Calculations on the aqueous cleavage of the Ti-N bond of Ti(OH)3-NHTi(OH)3 (a cluster model of the oxidised surface of a nitride of Ti) by HO2⁻ (keeping its O-O bond) (3 further explicit waters, etchant at 1 mol/L, a path on which the metal first binds the new group) with r²SCAN-D4/SMD//B3LYP-D4 (remark: this method missed its lab check; includes the metal's uptake of water; the metal may hold too few waters; forms with a further bridge, which can be much lower, were left out) yield a complexation free energy at 25 °C (reactant complex minus separated reactants) of -64.3 kJ/mol, a ΔG$_{TS1}$ relative to the sum of the isolated reactants (Ti–O bond making, T = 25 °C) of -33.0 kJ/mol, a free energy of intermediate 1 (bond not yet cleaved, new ligand other than water bound to the metal) at 25 °C with respect to the separated reactants of -56.8 kJ/mol, a G$_{rel}$ of the 2nd TS (2 H transfers, T = 25 °C, zero at isolated reactants) of -52.0 kJ/mol, a G(INT2) − G(separated reactants) at 25 °C (bond intact, new non-aqua ligand on the metal) of -66.7 kJ/mol and a ΔG‡ for Ti-N bond cleavage via TS3 measured from the separated reactants at 25 °C of -78.9 kJ/mol.

Calculations on intact adsorbed aniline on pristine β-Si$_{3}$N$_{4}$(0001) (surface concentration Γ = 0.67 nm⁻²) with r²SCAN on r²SCAN+rVV10 geometries (remark: the surface is metastable, as it has a lower form) yield an E$_{vac}$(with adsorbate) − E$_{vac}$(without adsorbate) of -1.14 eV.

With RPBE, we obtain for a C substitutional on Si in HfSi (hafnium monosilicide) [Pnma, #62] (remark: not checked against measurements) a formation energy relative to the most stable C site in the extreme Hf-rich limit, where a native defect has zero formation energy of 0.00 eV, a formation energy relative to the most stable C site in the extreme Si-rich limit, where a native defect has zero formation energy of 1.57 eV and a formation energy relative to the most stable C site, at the midpoint of the chemical potential range of 0.00 eV.

With B3LYP-D4/C-PCM, we obtain for the first transition state in the aqueous cleavage of the Si-O bond of Si(OH)2F-OSiH3 (a cluster model of SiO2) by F⁻ with NH4⁺ (3 further explicit waters, etchant at 1 mol/L, its parts already together, associative path; at this point: Si-F forms) a d(Si–O) for the bond to the leaving group of 1.629 Å, an imaginary frequency magnitude of 171 cm⁻¹, a r(Si–F, forming) of 2.302 Å and a bond angle between the attacking and departing groups of 82 degrees.

Calculations on gas-phase H⁺ formation via e⁻ + HCl → Cl + H⁺ + 2e⁻ with ωB97M-V//ωB97X-D3(BJ) (remark: not checked against measurements) yield a thermodynamic threshold (T = 0 K) of 17.84 eV.

With LAK on r²SCAN geometries, we obtain for an O atom (bonded to 3 In and 1 Ga at 1.88 to 2.32 Å) in amorphous InGaZnO4 (cooled at 270 K/ps) (defect-free, quenched sample 8) (remark: such values missed their lab check; a learned potential made the glass; the sign means little, as η is near 1) a ¹⁷O quadrupole coupling C_Q (eQV_zz/h) of -1.93 MHz.

Calculations on the Σ13(320) symmetric tilt boundary about [001] in face-centered cubic aluminum with r2SCAN yield a shortest aluminum-aluminum distance of 2.54 Å.

Calculations on randomly distributed Si vacancies in IrSi (iridium monosilicide) [Pnma, #62] (c = 12.0/100 per lattice site, or 24% relative to Si sites only, static ions, directional average) with LDA + Kubo-Greenwood on PBEsol geometries (remark: not checked against measurements; part may come from the host's own distortion; a cell changed shape, which a film might not allow) yield a ρ$_{res}$ of 173 μΩ cm and a residual resistivity per unit defect concentration of 14 μΩ cm per % of sites.